- RaSiO3 (space group P212121): r2SCAN meta-GGA ρ_calc 5.88 g/cm3, formation energy with respect to competing phases -10 meV atom⁻¹, cohesive energy 6.10 eV per atom
- Zr₅Al₂SiN (space group No. 12): a learned potential, harmonic, on a structure that the potential relaxed and DFT didn't wavenumber of the lowest-lying q = 0 optical phonon computed with an ML potential (negative for an unstable mode) 48 cm-1, maximum phonon frequency at Γ from a machine-learned interatomic potential (no NAC) 573 cm-1, minimum phonon frequency over cell-doubling q-points with a machine-learned interatomic potential (negative values denote imaginary frequencies) 48 cm-1, wavenumber of the largest imaginary mode from a machine-learned force field (written as negative, 0 if absent) 0 cm-1, MLIP maximum phonon frequency 574 cm-1, average vibrational frequency calculated with a machine-learned force field 235 cm-1
- PbBiTeI₃ (space group No. 115): r²SCAN+rVV10 B0 14 GPa
- BaAcGaTiO₆ (space group No. 216): r²SCANh calculated Eg (direct) 4.48 eV, calculated E_gap with SO coupling 4.44 eV, ρ_calc 7.73 g/cm3, formation energy with respect to competing phases 4 meV atom⁻¹
- SbAsO₄ (space group No. 11): HSE06 hybrid DFT calculated Eg (direct) 4.91 eV, calculated E_gap with SO coupling 4.65 eV
- ordered In₀.₁₂₅Ga₀.₈₇₅N (space group No. 8): r²SCANh calculated bandgap energy 2.62 eV
- Mg₆BiSbN₂ (space group No. 225): r²SCAN+rVV10 ΔEf -0.73 eV per atom
- CaAs2P (space group P-1), no spin: r2SCAN meta-GGA ρ_calc 4.09 g/cm3, cohesive energy 3.50 eV per atom, electronic DOS g(EF) 0.006 per eV per atom